First-principles data

| compound | system | theory | remark | q(E<sub>F</sub> = E<sub>VBM</sub>), a-InGa<sub>3</sub>Zn<sub>2</sub>O<sub>8</sub> [e] |
|---|---|---|---|---|
| oxygen vacancy with incorporated nitrogen near the interface between amorphous Al<sub>2</sub>O<sub>3</sub> and the amorphous InGa<sub>3</sub>Zn<sub>2</sub>O<sub>8</sub> beneath it | in the amorphous Al<sub>2</sub>O<sub>3</sub>, 0.7 Å away from interface 1 | HISS | one site in one model; shallow levels aren't counted; the passivant doesn't stay bonded at the defect; includes a wider rearrangement of the stack; a more oxidized form may be more stable; a charge that is stable in HSE06 wasn't tried in r2SCAN | 5 |